Simulation summary

- gaseous BCl2(NiPr2), name: dichloro(diisopropylamino)borane: PBE0-D3(BJ)//ωB97X-D3(BJ) (remark: not checked against measurements; the ion is at best metastable; a dipole-bound anion wouldn't show in this basis) adiabatic electron affinity -0.46 eV
- CH3O on the hfac-covered Ru(0001) surface (1.3 hfac nm⁻²), 1.59 nm² cell, hfac: hexafluoroacetylacetonate: rev-vdW-DF2 (remark: this method missed its lab check on clean surfaces) E_form (ref. CH4(g), H2O(g), H2(g)) 0.14 eV
- hydroxylated α-cristobalite SiO2(101) (single silanols, 4.9 OH/nm²), C atom (bonded to 3 C) of intact adsorbed Sc(MeCp)3, θ = 0.61 nm⁻²: r2SCAN ΔSCF on r2SCAN+rVV10 geometries (remark: not checked against measurements; partly dissociated, with a bond stretched by over 18%) core-level C 1s binding-energy shift (relative to C bonded to 3 C and Sc in gaseous Sc(MeCp)3) -1.06 eV, initial-state part of the C 1s shift (relative to C bonded to 3 C and Sc in gaseous Sc(MeCp)3) -0.49 eV, final-state (screening) part of the C 1s shift (relative to C bonded to 3 C and Sc in gaseous Sc(MeCp)3) -0.57 eV
- Ga-Zn-O in the amorphous phase (Ga:Zn at. ratio 2:1), O atom (neighbours Ga at 1.88 Å (which has 5 O), Zn at 1.98 Å (6 O), Ga at 1.99 Å (5 O), Zn at 2.13 Å (5 O)), no defects, quench #3: HSE06 ΔSCF on r2SCAN geometries (remark: not checked against measurements; a learned potential made the glass) ΔBE(O 1s) relative to the O mean in the defect-free film -0.76 eV